Computed values

DFT (r2SCAN) predicts that AgInGaBi in F-43m, No. 216 has a CIE 1976 lightness of 93, an a* of -1, a CIELAB b* of 0.00 and a chroma C* of 1.
DFT (r2SCAN) predicts that YAm4N5 in I4/m, No. 87 has a saturation magnetic polarisation Js of 1.81 T and a spin polarization P at the Fermi energy of 100 %.
DFT (r2SCAN) gives LiMgPdSn-type CrFeCoGa a modulus of elasticity in shear of 85.1 GPa, a modulus of elasticity of 210 GPa, a Poisson's coefficient ν of 0.24, a calculated density of 8.16 g cm⁻³, a bulk modulus of 133 GPa and a universal anisotropy factor AU of 1.7.
DFT (r2SCAN) gives Ni2Rh2GeSi in Pmc2_1, No. 26 a Ge 4p orbital occupancy per atom of 2.9, an occupied Ge 4p band center relative to the Fermi level of -4.49 eV, a Si 3p orbital occupancy per atom of 2.8 and an occupied Si 3p band center relative to the Fermi level of -4.64 eV.